Calculated properties

formula, symmetry, case, lab value, functional, result
germanium selenide, "P-3m1, No. 164", -, "GeSe (Pnma): formation enthalpy -50.3 kJ/mol (298.15 K, fluorine combustion calorimetry)", r2SCAN+D4, E_form -0.22 eV atom⁻¹
CrMoO4, I41md, u: Mo 2.0, -, r2SCAN+U with 2 eV on Mo, O₂ evolution overvoltage 0.42 V; ΔG_O* − ΔG_OH* 1.65 eV; ΔG_OH* 0.59 eV
PtSrSi4O10(001) slab, "P4/ncc, No. 130", -, -, r2SCAN, valence band maximum below the vacuum level 4.01 eV
YLiGe, "F-43m, No. 216", -, -, r2SCAN, density 3.89 g/cm3; formation energy with respect to competing phases 135 meV per atom; cohesive energy per atom 3.88 eV atom⁻¹
TiGeF6, "P-1, No. 2", -, -, r2SCAN, magnetic moment 0.00 Bohr magnetons per atom
Be2ZnTe3, "Cmc2_1, No. 36", -, -, r2SCAN+rVV10, magnetic moment 0.00 Bohr magnetons per atom
Ni11Zr36N12Po, "Pmm2, No. 25", compare: mixture, -, LDA against the same mixture relaxed again, formation energy with respect to competing phases (LDA) 24 meV per atom
Rh2LiO4, "Pmn2_1, No. 31", -, -, r2SCAN, incompressibility 165 GPa
Ga3Li3SiTe4Se4, "P2, No. 3", -, -, r2SCAN+rVV10, density 4.49 g/cm3; formation energy with respect to competing phases 14 meV per atom; cohesive energy per atom 3.39 eV atom⁻¹
WB3, P63/mmc, -, -, r2SCAN, magnetic moment 0.00 Bohr magnetons per atom
AlBa3O3NH2, "Fmm2, No. 42", -, -, HSE06, calculated smallest valence-to-conduction band separation at the same k-point 4.54 eV
SrAu2SnSe4, C2221, -, -, r2SCAN, E_form -0.78 eV atom⁻¹
MgPdSn, F-43m, (100) surface, -, r2SCAN, work function φ 4.09 eV
Ti13Sc3C14, "Pm-3m, No. 221", interstitial H atom, -, r2SCAN, binding energy of a single interstitial H atom 1.41 eV; partial atomic volume of a single added H atom -0.2 Å³; change in the cell's net magnetic moment due to a single hydrogen interstitial 0.00 μ_B
Mo3Rh2O12, "Pbcn, No. 60", -, -, r2SCAN, density 4.14 g/cm3; formation energy with respect to competing phases 11 meV per atom; cohesive energy per atom 5.36 eV atom⁻¹
ZnAl2GeAs4, I-42m, -, -, r2SCAN+rVV10, incompressibility 75 GPa
TlBO3, "R-3c, No. 167", -, -, HSE06, calculated smallest valence-to-conduction band separation at the same k-point 2.79 eV
LaWN3, Pna21, (010) surface, -, r2SCAN, surface formation energy 1.45 J m⁻²
AuTa3C2, "P-3m1, No. 164", -, -, r2SCAN, mean atomic volume 13.6 A^3/atom
silica, "C2/m, No. 12", -, "SiO2 (amorphous, fused quartz): Young's modulus 70 GPa; SiO2 (amorphous, silica glass): shear modulus 31.2 GPa", r2SCAN, shear elastic modulus 21 GPa; Young's modulus (Y) 52 GPa
alpha-ferric oxide, "R-3c, No. 167", -, "formation enthalpy -825.5 kJ/mol, or -1.711 eV/atom (298 K)", PBEsol, E_form -1.31 eV atom⁻¹
Rb3GdHf2O4N2, C2/m, -, -, r2SCAN, E_form -2.29 eV atom⁻¹
Mn2Co2Mg3O8, "C2/m, No. 12", -, -, r2SCAN+U, E_form -2.21 eV atom⁻¹
Ta2HfC3, "Immm, No. 71", -, -, r2SCAN, shear elastic modulus 224 GPa; Young's modulus (Y) 542 GPa